First-principles data

- m-zirconia, tungsten substituting for zirconium (W_Zr), charge +2, atom: Zr with 7 O at 2.04 to 2.22 Å, 4.0 Å from the defect: r2SCAN ground-state q_Bader(Zr) 2.68 e, Δq_Bader(Zr) relative to the pristine bulk 0.02 e
- H–Si(100)(2×1) with one Si–H bond per dimer atom, Zr atom (bonded to 4 Cl and H) of intact adsorbed ZrCl4, adsorbed at a surface density of 0.85 × 10¹⁴ per cm²: r2SCAN on r2SCAN+rVV10 geometries Bader atomic charge q(Zr) in the electronic ground state 2.32 e
- platinum [Fm-3m], Pt-site Zr at the (111) ISF: r2SCAN Bader charge of Zr at the site nearest the fault plane 1.95 e, nearest-neighbor distance of Zr on the site nearest the fault plane 2.788 angstrom, Bader charge on Zr in the bulk-like region far from the fault 1.95 e, Zr nearest-neighbour distance far from the fault plane 2.781 angstrom, relaxation volume far from the fault 4.2 Å3
- zircon-type ZrSiO4, hydrogen interstitial defect (H_i), charge -1, atom: Zr with 8 O at 2.13 to 2.29 Å, 4.1 Å from the defect: r2SCAN ground-state q_Bader(Zr) 2.74 e, Δq_Bader(Zr) relative to the pristine bulk -0.01 e
- amorphous ZrO2 between Pt(111) electrodes, Zr atom (bonded to 6 O at 2.04 to 2.45 Å and 1 Pt at 2.81 Å; 2.8 Å into the amorphous ZrO2 from the electrode's outer plane) in a stack: r2SCAN (remark: one small model of the interface) net atomic charge of Zr from Bader analysis of the ground state 2.54 e, electron gain Δn at the core-hole site (bands within ~1 eV of EF) 0.18
- Al3Sc [Pm-3m], Zr on Sc's site at the superlattice intrinsic stacking fault on (111), with a shift of 1/3[-1-12]: r2SCAN Bader charge of Zr at the site nearest the fault plane 0.90 e, nearest-neighbor distance of Zr on the site nearest the fault plane 2.892 angstrom, Bader charge on Zr in the bulk-like region far from the fault 0.85 e, Zr nearest-neighbour distance far from the fault plane 2.9 angstrom, relaxation volume far from the fault -0.4 Å3
- copper [Fm-3m], Zr substituting for Cu at the unstable stacking fault for 1/2[1-10] slip on (110): r2SCAN Bader charge of Zr at the site nearest the fault plane 1.58 e, nearest-neighbor distance of Zr on the site nearest the fault plane 2.495 angstrom, Bader charge on Zr in the bulk-like region far from the fault 1.51 e, Zr nearest-neighbour distance far from the fault plane 2.619 angstrom, relaxation volume far from the fault 11.7 Å3
- gallium nitride [P6_3mc], substitutional Zr on the Ga site at the (0001) extrinsic stacking fault, charge state +1: r2SCAN Bader charge of Zr at the site nearest the fault plane 2.30 e, nearest-neighbor distance of Zr on the site nearest the fault plane 2.05 angstrom, Bader charge on Zr in the bulk-like region far from the fault 2.32 e, Zr nearest-neighbour distance far from the fault plane 2.052 angstrom
- β-Si3N4(0001) with 6.0 NH2 and 6.0 NH per nm², Zr atom (in Cl3Zr; bonded to 3 Cl, and to 4 N of the surface) of the adsorbed product of the step N-H* + ZrCl4 → N-ZrCl3* + HCl, coverage 0.67 per nm²: r2SCAN on r2SCAN+rVV10 geometries (remark: the product may have lower forms; less sure, as electrons probably drifted into a level that the hole pulls down) q_Bader(Zr) with the core hole (hole charge included) 2.34 e, gain in QTAIM electron population of the adsorbate due to the core hole (exaggerates the charge transfer) 0.63
- HZO [Pc], carbon substituting for oxygen paired with carbon substituting for oxygen (C_O–C_O), polar orthorhombic, plane-by-plane Hf/Zr (001) stacking, charge q = 0, at the O position with 2 bonds to Hf (d = 2.12–2.24 Å) and 2 to Zr (d = 2.15–2.26 Å) and that with 2 bonds to Hf (d = 2.13–2.25 Å) and 2 to Zr (d = 2.13–2.26 Å): r2SCAN 2-atom average of the Zr net atomic charge (Bader) at 2.1 Å from the defect center 2.45 e, Bader effective charge of an individual O atom at a distance of 2.7 Å from the defect center -1.31 e, 2-atom average of the O net atomic charge (Bader) at 2.9 Å from the defect center -1.31 e, Bader effective charge of an individual Hf atom at a distance of 2.9 Å from the defect center 2.61 e, Bader effective charge of an individual Hf atom at a distance of 3.0 Å from the defect center 2.62 e, 2-atom average of the O net atomic charge (Bader) at 3.0 Å from the defect center -1.34 e
- Ru [Fm-3m], Zr on Ru's site at the coherent twin boundary on (111): r2SCAN Bader charge of Zr at the site nearest the fault plane 1.58 e, nearest-neighbor distance of Zr on the site nearest the fault plane 2.719 angstrom, Bader charge on Zr in the bulk-like region far from the fault 1.60 e, Zr nearest-neighbour distance far from the fault plane 2.756 angstrom, relaxation volume far from the fault 7.6 Å3
- one Zr atom on free-standing monolayer h-BN with a four-atom hole (one N and its three neighbours) whose 6 rim atoms are replaced by O, where it lands: r2SCAN+rVV10 Bader charge on the Zr atom 0.73 e, Hirshfeld moment on Zr 2.21 μ_B, total spin moment of the cell 2 μ_B, shortest zirconium–oxygen distance 2.53 angstrom, shortest zirconium–boron distance 2.96 angstrom
- single zirconium adatom on suspended monolayer MoSe2 (1H polytype) without defects, at its landing site: r2SCAN+rVV10 Bader charge on the Zr atom 1.09 e, Hirshfeld moment on Zr 1.98 μ_B, total spin moment of the cell 4 μ_B, shortest zirconium–selenium distance 2.57 angstrom, shortest zirconium–molybdenum distance 3.29 angstrom
- TiN(111)/o-Hf0.5Zr0.5O2/TiN(111) capacitor with 5.6 excess O atoms/nm², Zr atom (bonded to 6 O at 2.06 to 2.38 Å; 2.1 Å from the defect's centre; 2.8 Å into the orthorhombic Hf0.5Zr0.5O2 from the electrode's outer plane that the polarization points away from) at an O vacancy (3.8 Å into the orthorhombic Hf0.5Zr0.5O2 from the electrode's outer plane that the polarization points away from) in a stack: r2SCAN (remark: one small model of the interface; the oxide has a head-to-head domain wall) net atomic charge of Zr from Bader analysis of the ground state 2.35 e, electron gain Δn at the core-hole site (bands within ~1 eV of EF) 0.83
- silicon carbide [P6_3mc], Zr substituting for Si at the (0001) triple Shockley-type stacking fault, (5,3) in Zhdanov notation,, 4H polytype, Zhdanov notation read towards the Si face, charge state 0: r2SCAN (VASP) Bader charge of Zr at the site nearest the fault plane 2.0 e, minimum Zr–C separation for the site nearest the fault plane 2.104 angstrom, Zr off-site displacement (site nearest the fault plane) 0.01 angstrom, Bader charge on Zr in the bulk-like region far from the fault 2.0 e, d_min(Zr–C) far from the fault 2.108 angstrom, Zr off-site displacement (far from the fault plane) 0.07 angstrom
- amorphous SiO2 with 4.1 OH per nm², Zr atom (in Cl2Zr; bonded to 2 Cl, and to 2 O of the surface) of the adsorbed product of the step O-H* + O-ZrCl3* → (O)2ZrCl2* + HCl (earlier: ZrCl4 binds at O-H and loses Cl as HCl), coverage 0.69 per nm²: r2SCAN on r2SCAN+rVV10 geometries (remark: one small patch, and a learned potential made the glass; the surface is metastable, as it has a lower form; the product may have lower forms) Bader atomic charge q(Zr) in the electronic ground state 2.51 e, q_Bader(Zr) with the core hole (hole charge included) 2.52 e, gain in QTAIM electron population of the adsorbate due to the core hole (exaggerates the charge transfer) 0.47
- fully oxygen-covered TiN(111), with the O adatoms extending the N sublattice and a third of them carrying H, Zr atom (bonded to 4 Cl, and to O of the surface) of intact adsorbed ZrCl4, adsorbed at a surface density of 1.08 × 10¹⁴ per cm²: r2SCAN on r2SCAN+rVV10 geometries (remark: an idealized termination) Bader atomic charge q(Zr) in the electronic ground state 2.43 e, q_Bader(Zr) with the core hole (hole charge included) 2.18 e, gain in QTAIM electron population of the adsorbate due to the core hole (exaggerates the charge transfer) 0.96
- single Zr atom on a pristine graphene monolayer without a substrate, at its landing site: r2SCAN+rVV10 Bader charge on the Zr atom 0.84 e, Hirshfeld moment on Zr 2.46 μ_B, total spin moment of the cell 3.25 μ_B, shortest zirconium–carbon distance 2.47 angstrom
- indium phosphide [F-43m], Zr substituting for In at the (110) antiphase boundary, laterally displaced from the ideal structure, net charge +1 e (e > 0): r2SCAN Bader charge of Zr at the site nearest the fault plane 1.67 e, nearest-neighbor distance of Zr on the site nearest the fault plane 2.491 angstrom, Bader charge on Zr in the bulk-like region far from the fault 1.88 e, Zr nearest-neighbour distance far from the fault plane 2.533 angstrom
- ZrN(100) (clean surface), surface Zr atom (bonded to 5 N; 0.1 Å below the surface's top heavy atom; one of 13 alike): r2SCAN on r2SCAN+rVV10 geometries Bader atomic charge q(Zr) in the electronic ground state 1.98 e, q_Bader(Zr) with the core hole (hole charge included) 1.60 e
- hydroxylated α-Al2O3(0001) (15.3 bridging OH/nm²), Zr atom (bonded to 4 Br, and to 3 O of the surface) of intact adsorbed ZrBr4, adsorbed at a surface density of 0.73 × 10¹⁴ per cm²: r2SCAN on r2SCAN+rVV10 geometries Bader atomic charge q(Zr) in the electronic ground state 2.41 e, q_Bader(Zr) with the core hole (hole charge included) 2.27 e, gain in QTAIM electron population of the adsorbate due to the core hole (exaggerates the charge transfer) 0.33
- Zr atom inserted into amorphous TaN, relaxed from the largest voids, site-averaged: r2SCAN (remark: a learned potential made the glass) Bader charge of Zr at its equilibrium site 1.82 e, Bader volume of Zr at its equilibrium site 12.5 Å3, m_Zr at the local minimum 0.0 μ_B, shortest interatomic distance from Zr after relaxation 2.17 angstrom
- MgO(100) (clean surface), Zr atom (bonded to 4 Cl, and to O of the surface) of intact adsorbed ZrCl4, adsorbed at a surface density of 0.71 × 10¹⁴ per cm²: r2SCAN on r2SCAN+rVV10 geometries (remark: a bond of the surface opens; less sure, as electrons probably drifted into a level that the hole pulls down) q_Bader(Zr) with the core hole (hole charge included) 2.33 e, gain in QTAIM electron population of the adsorbate due to the core hole (exaggerates the charge transfer) 0.40
- one Zr atom on free-standing monolayer 1H-MoS2 with three empty S columns about one ring, where it lands: r2SCAN+rVV10 Bader charge on the Zr atom 1.35 e, Hirshfeld moment on Zr 0.01 μ_B, total spin moment of the cell 0 μ_B, shortest zirconium–molybdenum distance 2.62 angstrom, shortest zirconium–sulfur distance 2.79 angstrom